First-principles data

Ce-substituted α-Ga2O3 (R-3c, 1.56% Ce on the Ga site, 6.5×10²⁰ cm⁻³), periodic array of neutral dopants, at the undoped r2SCAN lattice, site symmetry 3 by r2SCAN (remark: not checked against measurements) → mean nearest-neighbor distance of Ce 2.312 Å, shortest nearest-neighbor distance of Ce 2.168 Å, longest nearest-neighbor distance of Ce 2.455 Å, displacement of Ce from the lattice site 0.43 Å, magnetic moment per dopant 0.88 μB, mean nearest-neighbor distance of the replaced atom in the undoped host 1.999 Å